According to ωB97M-V/C-PCM//B3LYP-D4, the aqueous cleavage of the Si-N bond of Si(OPO(OH)2)(OH)2-NHSiH3 (a cluster model of nitride in phosphoric acid) by F⁻ with NH4⁺ (3 further explicit waters, etchant at 1 mol/L, its parts already together, associative path) (remark: this method missed its lab check; a deeper minimum may come first, from which it would be higher; ωB97M-V's Si-N barriers are far below those from measured etch rates) has a free energy of activation ΔG_act (25 °C, max. rise from reactants or any prior minimum) of 46.3 kJ/mol and a log10(k_Eyring/s⁻¹) per bond at 25 °C with 1 mol/L pre-associated etchant of 4.7. According to TASK on r2SCAN geometries, V-substituted InGaZnO4 (R3m, 11.1% of the Zn sublattice, 1.4×10²¹ cm⁻³) (periodically doped crystal, Ga and Zn segregated by layer, neutral dopants, cell held at the pristine r2SCAN size and shape, no spin-orbit interaction) (remark: not checked against measurements) has a supercell magnetic moment per dopant atom of 2.02 μB, a site-projected magnetic moment of V of 2.00 μB and a moment carried by the atoms neighbouring vanadium of -0.14 μB.